DFT results

[LDA] Mg3La4Ge (P4/mmm), Cd substituting for Mg (14-fold site), 1 in 12: density of states within about 0.4 eV of the Fermi energy = 1.020 states/eV per atom